compound	space group	case	theory	remark	result
Zn3SnO	Pm-3m	-	r2SCAN+SOC	-	volume 16 Å³/atom
Cd4Zn3S5Te2	R3m	at 3 GPa	DFT-r2SCAN	-	change in volume -4.728 %
Cd3AsClI2	Pm	-	DFT-PBEsol	-	electron effective mass 0.14 m_e
NiAs-type BaO	P63/mmc	-	PBEsol+D3(BJ)+SOC	-	lowest optical phonon at the zone centre (negative if imaginary) 86.65 cm⁻¹
ordered Ti3In0.5Ga0.5	P-6m2	-	DFT-HSE06	without LO-TO splitting	highest zone-center phonon 295 cm-1
GeTe2	P-3m1	-	rVV10	-	volume 29 Å³/atom
Sc4PSe3	Pm-3m	-2% (111) biaxial strain	DFT-HSE06	-	energy relative to the unstrained cell 7.158 meV/atom; mean in-plane stress, positive in tension -2.908 GPa
LaZnAl	Imm2	+2% (001) biaxial strain	DFT-r2SCAN	-	longest distance from Zn to its first shell of neighbours 2.968 Å; strain normal to the (001) plane -1.774 %